DFT results

[HSE06 ΔSCF on r²SCAN geometries] CuAu-I ordered InGaAs2 (P-4m2), Sn on In's site next to a vacancy of As, In and Ga in alternate (001) planes (the real alloy is mostly random), charge 0, atom: Sn with 3 As at 2.66 to 2.73 Å and 1 In at 3.23 Å, part of the defect (remark: such values missed their lab check, which had only other elements; one k-point can split like atoms by about 0.3 eV): Sn 3d core-level binding energy shift relative to substitutional Sn on the In site in charge state +1 = -1.00 eV
[PBEsol on HSE06 geometries] SiO₂ on (001) silicon, Si dangling bond (backed by three O) with added CH3 (charge 0; 2.8 Å into the amorphous SiO2 from the interface; nearest its centre are C at 0.1 Å, H at 1.1 Å and H at 1.1 Å) in a stack (remark: atoms' shifts narrowly missed their lab check; one small model of the interface): defect-induced initial-state Si 2p binding-energy shift averaged over 3 atoms 4.3 Å from the defect center (higher-valued of 2 site types at that distance) = 0.02 eV, O 1s ΔBE due to the defect (initial state, single atom, r = 4.4 Å from the defect centre) = 0.03 eV, O 1s ΔBE due to the defect (initial state, single atom, r = 5.1 Å from the defect centre) = -0.06 eV
[HSE06 on r²SCAN geometries] a-InGaO (In:Ga = 1:2), O atom (bonded to 1 In and 2 Ga; 2.95 Å from the defect) at an O vacancy holding one H (charge +1; as H on metal; the missing O was bonded to 1 In and 3 Ga; nearest metals Ga at 1.9 Å, Ga at 1.9 Å, Ga at 2.4 Å, In at 2.7 Å and Ga at 3.2 Å) (remark: such values missed their lab check; a learned potential made the glass): ¹⁷O NMR quadrupolar coupling parameter C_Q = 5.76 MHz
[r²SCAN+rVV10] SnF₄(001), top Sn atom (originally bonded to 6 F) carrying 3 H (the surface has 3 F fewer), periodic surface cell, 1.65 nm² in area (remark: a state may be metastable): QTAIM charge of the Sn atom = 2.04 e, summed ligand Bader charge = -0.84 e, outward shift of the Sn atom = 0.01 Å, shortest Sn-surface bond distance, d_min = 2.10 Å, residual coordination number of the Sn atom to the surface = 3